With harmonic transition-state theory on rev-vdW-DF2, we obtain for the reaction RhCl(CO)2* → Rh(CO)2* + Cl* on Rh(100) (remark: this method missed its lab check on barriers; it probably has a faster way to split) a log10 of the forward rate constant in s⁻¹ (200 °C) of 11.5, a log10 of the forward rate constant in s⁻¹ (300 °C) of 11.6, a log10 of the forward rate constant in s⁻¹ (400 °C) of 11.7, a log10 of the backward rate constant in s⁻¹ (300 °C, per site at unit coverages) of 7.4 and a log10 of the reaction probability per collision from the gas (300 °C) of 0.0.
Calculations on the reaction Ir(Cp)* + O* → Ir* + cyclo[CH(O)CHCHCHCH]* on Ir(100) with harmonic transition-state theory on RPBE//rev-vdW-DF2 (remark: the saddle is only one stage's, and another may be higher; DFT didn't follow the whole path; the saddle is mainly another motion than the bond's breaking) yield a log10 of the forward rate constant in s⁻¹ (200 °C, per site at unit coverages) of -12.7, a log10 of the forward rate constant in s⁻¹ (300 °C, per site at unit coverages) of -8.5, a log10 of the forward rate constant in s⁻¹ (400 °C, per site at unit coverages) of -5.6 and a log10 of the backward rate constant in s⁻¹ (300 °C, per site at unit coverages) of 4.3.